Computed values

We ran ωB97X-D3(BJ) on gaseous AsO2I⁺ (doublet, cation of: iododioxoarsenic) and found that its shortest distance from the central arsenic atom to a ligand oxygen atom is 1.579 angstrom, its maximum centre-to-ligand As–O distance is 1.718 angstrom, its distance between the arsenic and iodine atoms is 2.382 angstrom, its smallest I–As–O bond angle is 104 degrees, its maximum I-As-O angle is 134 degrees and its θ_O-As-O is 122 degrees. We ran ωB97X-D3(BJ) on gaseous As(OH)2⁺ (singlet, cation of: dihydroxoarsenic) and found that its shortest distance from the central arsenic atom to a ligand oxygen atom is 1.683 angstrom, its maximum centre-to-ligand As–O distance is 1.702 angstrom and its θ_O-As-O is 98 degrees. We ran ωB97X-D3(BJ) on gaseous AsO(OH)⁻ (doublet, anion of: hydroxooxoarsenic) and found that its shortest distance from the central arsenic atom to a ligand oxygen atom is 1.675 angstrom, its maximum centre-to-ligand As–O distance is 1.870 angstrom and its θ_O-As-O is 100 degrees.